Calculated properties

Y₆PSe₃S₂ in C2/m, neutral Se_S defect, 36-atom simulation cell, with respect to the elemental phases; rev-vdW-DF2 (remark: doubtful: it includes the strain energy of another functional's geometry); formation energy: 0.8 eV
Ti₂CrCo in Fm-3m; PBEsol; V/N: 13 Å³ per atom